First-principles data

## Cu2ZnSnSe4 [I-42m], Sc substituting for Cu, 1 in 10
SevenNet-0 (machine-learned potential) results
substitutional energy: -2.4 eV

## InGaPAs [Pm], neutral Ga vacancy (site 2 of 3), 24-atom cell, from the pure elements
MACE-MPA-0 (machine-learned potential) results
formation energy: 2.3 eV

## beta-Nb2C [P-31m], (10-10) surface, 10.9 Å film
HSE06 results
vacuum work function: 3.5 eV

## orthorhombic Ca3RhCu [Pmmn], (100) face, 12.6 Å film
r2SCAN results
surface energy per unit area: 0.9 J/m2

## MgRhSi2 [Cmcm], neutral Rh-on-Si antisite, 32-atom cell
HSEsol results
DOS within ~0.4 eV of E_F: 0.257 states/eV per atom

## rhombohedral Sc4Au2CuGa [R-3m], (11-20) face, 9.4 Å film
r2SCAN results
vacuum work function: 3.7 eV

## tetragonal Ti3Mo2Pt [P4/mmm]
PBEsol results
DOS within ~0.4 eV of E_F: 0.957 states/eV per atom

## CuGaGe [F-43m]
r2SCAN+SOC results
DOS within ~0.2 eV of E_F: 0.303 states/eV per atom
Fermi velocity averaged over the Fermi surface: 11.23 10⁵ m/s

## tetragonal Ba2Ag3In4Ga [P-4m2], V_Ba[0] defect, 30-atom cell, from the pure elements
PBEsol results
remark: doubtful: it relaxed to a cell whose proportions differ from the given one's by over 8%
formation energy: 3.2 eV

## tetragonal SrLa4Se5 [I4/mmm], (110) face, 6.0 Å film
r2SCAN results
avg. NN distance r_NN: 3.029 Å
slab thickness between the outermost nuclei: 3.529 Å
minimum atomic pair distance r_min: 3.005 Å

## orthorhombic CaTi2O4 [Cmcm], Mg_Ca defect, 1 in 6
r2SCAN+SOC results
DOS within ~0.4 eV of E_F: 0.417 states/eV per atom

## monoclinic Cd5Se2Te3 [Cm], I_Se defect, 1 in 6
r2SCAN results
unit-cell parameter a: 7.907 Å
b-axis length: 22.87 Å
lattice constant c: 4.579 Å
average bond length at the dopant site (4 nearest neighbors): 3.094 Å
change in average atomic volume: 3.506 %

## NiB4O7 [Cmcm]
HSE06 results
computed energy gap between occupied and unoccupied states: 4.740 eV
largest local spin magnetic moment μ_spin: 1.749 Bohr magnetons

## SnS2 [Fm-3m]
HSE12s results
computed band gap: 0.0 eV
experiment: SnS2 (2H): band gap 2.18 eV

## orthorhombic BaAl2Se2Te2 [Cccm]
HSE06 results
unit-cell parameter a: 6.509 Å
b-axis length: 11.82 Å
lattice constant c: 11.97 Å
volumetric mass density: 4.361 g/cc
avg. NN distance r_NN: 2.621 Å
mean nearest-neighbour (NN) distance of barium for a coordination number of 8: 3.544 Å

## alpha-V2O5 [Pmmn], (100) face, 7.1 Å film
vdW-DF3-opt2 results
electron affinity (EA): 5.8 eV
experiment: V2O5 (Pmmn): electron affinity 6.46 eV

## pilsenite (Bi4Te3), Ti_Bi defect (3-fold site), 1 in 16
PBEsol results
remark: doubtful
total spin magnetic moment of the cell: 0.453 Bohr magnetons
largest local spin magnetic moment μ_spin: 0.241 Bohr magnetons

## rhombohedral Zr2PdAl3 [R-3m], Hf_Zr defect, 1 in 8
r2SCAN results
unit-cell parameter a: 5.336 Å
lattice constant c: 12.62 Å
average bond length at the dopant site (16 nearest neighbors): 3.122 Å
change in average atomic volume: -0.316 %

## cubic CsRbV2N4 [F-43m]
r2SCAN results
v_L (polycrystal): 6.334 km s⁻¹
polycrystalline transverse sound velocity: 3.213 km s⁻¹
θ_D from the mean sound velocity: 410.7 K

## orthorhombic Mg2Cd3STe4 [Imm2], (100) face, 4.5 Å film
PBEsol+D3(BJ) results
electron affinity (EA): 3.1 eV

## cubic Zr3Au2Al [Fd-3m], Zn_Au defect, 1 in 8
r2SCAN results
unit-cell parameter a: 12.33 Å
average bond length at the dopant site (12 nearest neighbors): 2.879 Å
change in average atomic volume: -0.700 %

## rhombohedral Sb2Se2Te [R3m], Re_Sb defect (next to 6 Se), 7.14% Re
HSE06 results
remark: doubtful
computed energy gap between occupied and unoccupied states: 0.144 eV

## hexagonal SrAu4Zn6 [P-6m2]
WC results
DOS within ~0.4 eV of E_F: 0.368 states/eV per atom

## tetragonal Ca2Mg3La [P4/mmm], Sr_La defect, 1 in 4
r2SCAN+SOC results
DOS within ~0.4 eV of E_F: 0.878 states/eV per atom

## triclinic NiTa2F12 [P-1], sheet, 1 layer
HSE06 results
net spin moment: 0.1 μB per atom

## tetragonal Hf3In4 [P4/mbm], (100) face, 15.2 Å film
r2SCAN+SOC results
DOS within ~0.2 eV of E_F: 0.901 states/eV per atom

## monoclinic TaRuSi [P21/m], (010) face, 5.6 Å film
PBEsol results
surface energy per unit area: 3.1 J/m2

## monoclinic In4GaAlAs6 [Pm], Al_i[0] defect, 24-atom cell, from the pure elements
PET-OMat-S (machine-learned potential) results
formation energy: 1.5 eV

## tetragonal Co2ZnSi [P4/mmm], (110) face, 7.6 Å film
LDA results
remark: doubtful: it includes the strain energy of another functional's geometry
surface energy per unit area: 2.3 J/m2

## monoclinic Zn4SiGe3O12 [Cm]
PBEsol results
CBM effective mass: 0.34 m0

## Z phase (NbCrN), Al_Cr defect, 1 in 8
MACE-MPA-0 (machine-learned potential) results
substitutional energy: 0.0 eV

## NiIn2Te4 [C2]
PET-OMat-S (machine-learned potential) results
cell volume per atom: 33 Å^3/atom